gas-phase dissociative ionization e⁻ + Zr(allyl)Cl3 → ZrCl3⁺ + allyl + 2 e⁻ by CCSD(T)//ωB97X-D3(BJ) (remark: not checked against measurements) => thermochemical threshold at 0 K 10.66 eV
gas-phase ion-pair formation e⁻ + Ni(allyl)(hfac) → Ni(allyl)⁺ + hfac⁻ + e⁻, hfac: hexafluoroacetylacetonato by ωB97M-V//ωB97X-D3(BJ) (remark: not checked against measurements) => thermochemical threshold at 0 K 7.56 eV
gas-phase dissociative electron attachment e⁻ + PtMe3(NH2) → PtMe2(NH2)⁻ + CH3 by B2GP-PLYP-D3(BJ)//ωB97X-D3(BJ) (remark: not checked against measurements) => thermochemical threshold at 0 K -0.03 eV
gas-phase ion-pair formation e⁻ + Mo(EtCp)H2 → MoH2⁺ (rearranged) + EtCp⁻ + e⁻ by CCSD(T)//ωB97X-D3(BJ) (remark: not checked against measurements) => thermochemical threshold at 0 K 8.91 eV
gas-phase electron-impact dissociative ionization of BF3·py to neutral BF3 + pyridine⁺, with 2 electrons outgoing, py: pyridine by CCSD(T)//ωB97X-D3(BJ) (remark: not checked against measurements) => thermochemical threshold at 0 K 10.19 eV
gas-phase ion-pair formation e⁻ + Hf(vinyl)(NMe2)3 → Hf(NMe2)3⁺ + C2H3⁻ + e⁻ by PBE0-D3(BJ)//ωB97X-D3(BJ) (remark: not checked against measurements) => thermochemical threshold at 0 K 8.48 eV
the gas-phase dissociative electron attachment e⁻ + TeH(OtBu) → TeH + OtBu⁻ by CCSD(T)//ωB97X-D3(BJ) (remark: not checked against measurements) => thermochemical threshold at 0 K 0.28 eV
the gas-phase dissociative ionization e⁻ + CrO2(OH)(OiPr) → CrO2(OiPr)⁺ (rearranged) + OH + 2 e⁻ by B2GP-PLYP-D3(BJ)//ωB97X-D3(BJ) (remark: not checked against measurements) => thermochemical threshold at 0 K 11.77 eV
dissociative electron attachment to gas-phase WCl5(py) yielding Cl⁻ and WCl4(py), py: pyridine by PBE0-D3(BJ)//ωB97X-D3(BJ) (remark: not checked against measurements) => thermochemical threshold at 0 K -0.74 eV
gas-phase dissociative electron attachment e⁻ + V(NHMe)4 → V(NHMe)3⁻ + NHMe by PBE0-D3(BJ)//ωB97X-D3(BJ) (remark: not checked against measurements) => thermochemical threshold at 0 K 2.66 eV
gas-phase dissociative ionization e⁻ + SiF3(iPr-amd) → SiF3 + iPr-amd⁺ (rearranged) + 2 e⁻, iPr-amd: N,N'-diisopropylacetamidinato by r²SCAN-D4//ωB97X-D3(BJ) (remark: not checked against measurements) => thermochemical threshold at 0 K 10.16 eV
gas-phase dissociative ionization e⁻ + MgCp(tBu) → MgCp + tBu⁺ + 2 e⁻ by r²SCAN-D4//ωB97X-D3(BJ) (remark: not checked against measurements) => thermochemical threshold at 0 K 8.53 eV
the gas-phase dissociative ionization e⁻ + Zr(NH2)(NMe2)2 → Zr(NH2)(NMe2) + NMe2⁺ (rearranged) + 2 e⁻ by r²SCAN-D4//ωB97X-D3(BJ) (remark: not checked against measurements; a ground state's spin is unsure) => thermochemical threshold at 0 K 9.83 eV
gas-phase ion-pair formation e⁻ + MnCp(CO)(PH3) → MnCp(CO)⁻ + PH3⁺ + e⁻ by B2GP-PLYP-D3(BJ)//ωB97X-D3(BJ) (remark: not checked against measurements; a ground state's spin is unsure; spin-contaminated) => thermochemical threshold at 0 K 10.02 eV
gas-phase dissociative ionization e⁻ + SbMe2(NEtMe) → SbMe2⁺ + NEtMe + 2 e⁻ by PBE0-D3(BJ)//ωB97X-D3(BJ) (remark: not checked against measurements) => thermochemical threshold at 0 K 9.61 eV
gas-phase ion-pair formation e⁻ + Zr(NMe2) → Zr⁻ + NMe2⁺ (rearranged) + e⁻ by ωB97M-V//ωB97X-D3(BJ) (remark: not checked against measurements; a ground state's spin is unsure; an atom's spin-orbit lowering may be too small) => thermochemical threshold at 0 K 8.89 eV
gas-phase dissociative ionization e⁻ + AlH2(NMe2) → AlH2 + NMe2⁺ (rearranged) + 2 e⁻ by ωB97M-V//ωB97X-D3(BJ) (remark: not checked against measurements) => thermochemical threshold at 0 K 9.88 eV
gas-phase dissociative electron attachment e⁻ + MnMe(CO)3 → MnMe(CO)2⁻ + CO by CCSD(T)//ωB97X-D3(BJ) (remark: not checked against measurements; some of this molecule's thresholds have a large triples correction; a ground state's spin is unsure) => thermochemical threshold at 0 K -0.09 eV
the gas-phase dissociative electron attachment e⁻ + AsH(OiPr)2 → AsH(OiPr) + OiPr⁻ by B2GP-PLYP-D3(BJ)//ωB97X-D3(BJ) (remark: not checked against measurements) => thermochemical threshold at 0 K 1.43 eV
gas-phase ion-pair formation e⁻ + P(NEt2)2(OH) → P(NEt2)(OH)⁻ + NEt2⁺ (rearranged) + e⁻ by r²SCAN-D4//ωB97X-D3(BJ) (remark: not checked against measurements) => thermochemical threshold at 0 K 7.52 eV
electron-induced dipolar dissociation of gaseous WF5(NiPr2) into F⁻ and WF4(NiPr2)⁺ by B2GP-PLYP-D3(BJ)//ωB97X-D3(BJ) (remark: not checked against measurements) => thermochemical threshold at 0 K 8.31 eV
gas-phase dissociative ionization e⁻ + BMe2(NC4H8) → BMe(NC4H8) + CH3⁺ + 2 e⁻, ligand: pyrrolidino by r²SCAN-D4//ωB97X-D3(BJ) (remark: not checked against measurements) => thermochemical threshold at 0 K 14.20 eV
the gas-phase dissociative electron attachment e⁻ + PH(NEt2)2 → P(NEt2)2⁻ + H by B2GP-PLYP-D3(BJ)//ωB97X-D3(BJ) (remark: not checked against measurements) => thermochemical threshold at 0 K 2.60 eV
gas-phase dissociative ionization e⁻ + Ti(GeH3)(NMe2)3 → Ti(GeH3)(NMe2)2 + NMe2⁺ (rearranged) + 2 e⁻ by ωB97M-V//ωB97X-D3(BJ) (remark: not checked against measurements) => thermochemical threshold at 0 K 9.21 eV
gas-phase dissociative electron attachment e⁻ + VH(NHMe)3 → VH(NHMe)2⁻ + NHMe by ωB97M-V//ωB97X-D3(BJ) (remark: not checked against measurements; unsure, as CCSD(T) disagrees) => thermochemical threshold at 0 K 2.28 eV
gas-phase dissociative ionization e⁻ + SiH2(NMe2) → SiH2 + NMe2⁺ (rearranged) + 2 e⁻ by CCSD(T)//ωB97X-D3(BJ) (remark: not checked against measurements) => thermochemical threshold at 0 K 8.71 eV
gas-phase dissociative electron attachment e⁻ + Ti(MeCp)H3 → TiH3⁻ + MeCp by B2GP-PLYP-D3(BJ)//ωB97X-D3(BJ) (remark: not checked against measurements) => thermochemical threshold at 0 K 3.08 eV
gas-phase ion-pair formation e⁻ + MnCp(C2H4)(CO)2 → Mn(C2H4)(CO)2⁺ + Cp⁻ + e⁻ by r²SCAN-D4//ωB97X-D3(BJ) (remark: not checked against measurements; the double hybrid and the other functionals disagree) => thermochemical threshold at 0 K 9.03 eV
dissociative electron attachment to gas-phase WCl5(SH) producing WCl5⁻ and SH by CCSD(T)//ωB97X-D3(BJ) (remark: not checked against measurements; a large triples correction) => thermochemical threshold at 0 K -2.04 eV
gas-phase dissociative ionization e⁻ + Co(acac)(C2H4) → Co(C2H4) + acac⁺ (rearranged) + 2 e⁻, acac: acetylacetonato by r²SCAN-D4//ωB97X-D3(BJ) (remark: not checked against measurements; a ground state's spin is unsure) => thermochemical threshold at 0 K 13.19 eV
gas-phase dissociative electron attachment e⁻ + HfF4(PMe3) → HfF3(PMe3)⁻ (as loosely held pieces) + F by PBE0-D3(BJ)//ωB97X-D3(BJ) (remark: not checked against measurements) => thermochemical threshold at 0 K 6.34 eV
the gas-phase dissociative electron attachment e⁻ + ScCl2(NHtBu) → ScCl2 + NHtBu⁻ by CCSD(T)//ωB97X-D3(BJ) (remark: not checked against measurements) => thermochemical threshold at 0 K 3.80 eV